Calculated properties

InSnSb (space group P6$_{3}$mc, No. 186) / r2SCAN+rVV10 / absorption of a small sphere in water (400 to 700 nm) 8.9 μm²/μm³ / absorption of a small sphere in water (700 to 1350 nm) 2.1 μm²/μm³
Y$_{6}$SbTe$_{3}$S$_{2}$ (space group C2/m, No. 12) / r2SCAN+rVV10 / absorption of a small sphere in water (400 to 700 nm) 21 μm²/μm³ / absorption of a small sphere in water (700 to 1350 nm) 11 μm²/μm³
Y$_{4}$Zn$_{3}$Sn (space group R$\bar{3}$m, No. 166) / r2SCAN meta-GGA / absorption of a small sphere in water (400 to 700 nm) 14 μm²/μm³ / absorption of a small sphere in water (700 to 1350 nm) 4.5 μm²/μm³
SrPd2GaAl (space group P4/nmm) / r2SCAN meta-GGA / absorption of a small sphere in water (400 to 700 nm) 37 μm²/μm³ / absorption of a small sphere in water (700 to 1350 nm) 3.3 μm²/μm³
Pd$_{3}$Pt$_{4}$Ge (space group I4/mmm, No. 139) / r2SCAN meta-GGA / absorption of a small sphere in water (400 to 700 nm) 14 μm²/μm³ / absorption of a small sphere in water (700 to 1350 nm) 2.6 μm²/μm³
SrCaMgZn (space group P4mm, No. 99) / r2SCAN meta-GGA / absorption of a small sphere in water (400 to 700 nm) 36 μm²/μm³ / absorption of a small sphere in water (700 to 1350 nm) 7.4 μm²/μm³
SrAuSb (space group P63/mmc) / r2SCAN+rVV10 / absorption of a small sphere in water (400 to 700 nm) 13 μm²/μm³ / absorption of a small sphere in water (700 to 1350 nm) 2.1 μm²/μm³
Ag5Au3 (space group Cmmm) / r2SCAN meta-GGA / absorption of a small sphere in water (400 to 700 nm) 40 μm²/μm³ / absorption of a small sphere in water (700 to 1350 nm) 0.77 μm²/μm³
Rh2CuSn4 (space group R-3m) / r2SCAN meta-GGA / absorption of a small sphere in water (400 to 700 nm) 15 μm²/μm³ / absorption of a small sphere in water (700 to 1350 nm) 6.1 μm²/μm³
LaPd$_{3}$Zn$_{2}$ (space group P6/mmm, No. 191) / r2SCAN meta-GGA / absorption of a small sphere in water (400 to 700 nm) 20 μm²/μm³ / absorption of a small sphere in water (700 to 1350 nm) 4.3 μm²/μm³
Hf$_{3}$Re$_{2}$Tl (space group P4/mmm, No. 123) / r2SCAN meta-GGA / absorption of a small sphere in water (400 to 700 nm) 7.0 μm²/μm³ / absorption of a small sphere in water (700 to 1350 nm) 3.4 μm²/μm³
La8Y2Mg (space group C2/m) / r2SCAN meta-GGA / absorption of a small sphere in water (400 to 700 nm) 16 μm²/μm³ / absorption of a small sphere in water (700 to 1350 nm) 4.1 μm²/μm³
YMgZr2 (space group P4mm) / r2SCAN meta-GGA / absorption of a small sphere in water (400 to 700 nm) 18 μm²/μm³ / absorption of a small sphere in water (700 to 1350 nm) 4.6 μm²/μm³
ZrNbMo (space group Imma, No. 74) / r2SCAN meta-GGA / absorption of a small sphere in water (400 to 700 nm) 10 μm²/μm³ / absorption of a small sphere in water (700 to 1350 nm) 3.5 μm²/μm³
ScZr$_{2}$ (space group C2/m, No. 12) / r2SCAN meta-GGA / absorption of a small sphere in water (400 to 700 nm) 13 μm²/μm³ / absorption of a small sphere in water (700 to 1350 nm) 4.7 μm²/μm³
Sc2Ir12P7 (space group P-6) / r2SCAN meta-GGA / absorption of a small sphere in water (400 to 700 nm) 9.6 μm²/μm³ / absorption of a small sphere in water (700 to 1350 nm) 5.2 μm²/μm³